Computed values

[r2SCAN with half a core hole] amorphous oxide of Ga and Zn in the atomic ratio 1:2, O atom (neighbours Ga at 1.81 Å (which has 4 O), Ga at 1.83 Å (4 O), Zn at 1.99 Å (4 O)), defect-free quenched configuration #1, spectral broadening 1 eV, measured ZnO peak used as the energy calibration standard (remark: such values missed their lab check; a learned potential made the glass): onset of the O K-edge absorption (where the cross-section reaches 0.25 Mb) = 532.90 eV, centroid of the O K-edge absorption (over 528 to 548 eV) = 539.01 eV, peak energy of the O K-edge absorption (1st of 3 peaks) = 536.9 eV, peak energy of the O K-edge absorption (2nd of 3 peaks) = 538.4 eV, peak energy of the O K-edge absorption (3rd of 3 peaks) = 546.5 eV
[r2SCAN with a full core hole] a-InGaZnO₄ (cooling rate 270 K/ps), O atom (neighbours Zn at 1.96 Å (which has 4 O), In at 2.10 Å (4 O), In at 2.24 Å (6 O), In at 2.37 Å (6 O)), defect-free quenched configuration #6, spectral broadening 1 eV, measured ZnO peak used as the energy calibration standard (remark: such values missed their lab check; a learned potential made the glass): onset of the O K-edge absorption (where the cross-section reaches 0.25 Mb) = 531.58 eV, centroid of the O K-edge absorption (over 528 to 548 eV) = 538.02 eV, peak energy of the O K-edge absorption (the only peak) = 534.9 eV
[r2SCAN with a full core hole] amorphous In-Ga-Zn-O (In:Ga:Zn = 1:4:1), O atom (neighbours Ga at 1.82 Å (which has 4 O), In at 2.17 Å (6 O), Ga at 2.24 Å (5 O); 3.92 Å from the defect) at an O vacancy (charge +2; the missing O was bonded to 2 Ga and 1 Zn; nearest metals Ga at 2.2 Å, Zn at 2.5 Å, Ga at 2.9 Å, Ga at 3.0 Å and Ga at 3.2 Å), 1 eV line broadening, absolute energy scale set by the measured peak of ZnO (remark: such values missed their lab check; a learned potential made the glass; includes a lasting rearrangement of the glass): onset of the O K-edge absorption (where the cross-section reaches 0.25 Mb) = 531.48 eV, centroid of the O K-edge absorption (over 528 to 548 eV) = 538.31 eV, peak energy of the O K-edge absorption (1st of 4 peaks) = 532.5 eV, peak energy of the O K-edge absorption (2nd of 4 peaks) = 534.7 eV, peak energy of the O K-edge absorption (3rd of 4 peaks) = 538.3 eV, peak energy of the O K-edge absorption (4th of 4 peaks) = 543.5 eV
[r2SCAN with half a core hole] amorphous oxide of Ga and Zn in the atomic ratio 2:1, O atom (neighbours Ga at 1.81 Å (which has 4 O), Ga at 1.84 Å (5 O), Zn at 2.06 Å (4 O)), defect-free quenched configuration #8, spectral broadening 1 eV, measured ZnO peak used as the energy calibration standard (remark: such values missed their lab check; a learned potential made the glass): onset of the O K-edge absorption (where the cross-section reaches 0.25 Mb) = 532.74 eV, centroid of the O K-edge absorption (over 528 to 548 eV) = 539.23 eV, peak energy of the O K-edge absorption (the only peak) = 536.6 eV
[r2SCAN with a full core hole] amorphous oxide of In and Zn in the atomic ratio 5:1, O atom (neighbours Zn at 1.99 Å (which has 4 O), In at 2.17 Å (6 O), In at 2.22 Å (5 O), In at 2.23 Å (6 O)), defect-free quenched configuration #3, spectral broadening 1 eV, measured ZnO peak used as the energy calibration standard (remark: such values missed their lab check; a learned potential made the glass): onset of the O K-edge absorption (where the cross-section reaches 0.25 Mb) = 531.66 eV, centroid of the O K-edge absorption (over 528 to 548 eV) = 538.25 eV, peak energy of the O K-edge absorption (1st of 3 peaks) = 533.9 eV, peak energy of the O K-edge absorption (2nd of 3 peaks) = 536.7 eV, peak energy of the O K-edge absorption (3rd of 3 peaks) = 538.4 eV
[r2SCAN with a full core hole] amorphous oxide of Ga and Zn in the atomic ratio 1:5, O atom (neighbours Ga at 1.80 Å (which has 4 O), Zn at 1.89 Å (4 O), Zn at 1.90 Å (4 O)), defect-free quenched configuration #3, spectral broadening 1 eV, measured ZnO peak used as the energy calibration standard (remark: such values missed their lab check; a learned potential made the glass): onset of the O K-edge absorption (where the cross-section reaches 0.25 Mb) = 532.42 eV, centroid of the O K-edge absorption (over 528 to 548 eV) = 538.81 eV, peak energy of the O K-edge absorption (1st of 2 peaks) = 535.9 eV, peak energy of the O K-edge absorption (2nd of 2 peaks) = 545.4 eV
[r2SCAN with a full core hole] amorphous oxide of Ga and Zn in the atomic ratio 5:1, O atom (neighbours Ga at 1.81 Å (which has 4 O), Ga at 1.83 Å (4 O), Zn at 2.08 Å (5 O); 2.68 Å from the defect) at an O vacancy (charge 0; the missing O was bonded to 3 Ga; nearest metals Ga at 1.6 Å, Ga at 1.7 Å, Ga at 2.3 Å, Ga at 3.2 Å and Ga at 3.3 Å), 1 eV line broadening, absolute energy scale set by the measured peak of ZnO (remark: such values missed their lab check; a learned potential made the glass; includes a lasting rearrangement of the glass): onset of the O K-edge absorption (where the cross-section reaches 0.25 Mb) = 532.01 eV, centroid of the O K-edge absorption (over 528 to 548 eV) = 539.20 eV, peak energy of the O K-edge absorption (1st of 4 peaks) = 534.6 eV, peak energy of the O K-edge absorption (2nd of 4 peaks) = 538.1 eV, peak energy of the O K-edge absorption (3rd of 4 peaks) = 540.0 eV, peak energy of the O K-edge absorption (4th of 4 peaks) = 547.1 eV
[LAK with a full core hole on r2SCAN geometries] amorphous In-Ga-Zn-O (In:Ga:Zn = 2:3:1), O atom (of a hydroxyl; neighbours In at 2.20 Å (which has 6 O), In at 2.22 Å (6 O); H at 0.974 Å; 0.97 Å from the defect) at interstitial H (charge +1; as a hydroxyl; nearest metals Ga at 2.6 Å, In at 2.7 Å, In at 2.7 Å, Zn at 3.2 Å and Ga at 3.2 Å), 1 eV line broadening, absolute energy scale set by the measured peak of ZnO (remark: such values missed their lab check; a learned potential made the glass; includes a lasting rearrangement of the glass): onset of the O K-edge absorption (where the cross-section reaches 0.25 Mb) = 533.31 eV, centroid of the O K-edge absorption (over 528 to 548 eV) = 538.85 eV, peak energy of the O K-edge absorption (1st of 2 peaks) = 535.2 eV, peak energy of the O K-edge absorption (2nd of 2 peaks) = 538.1 eV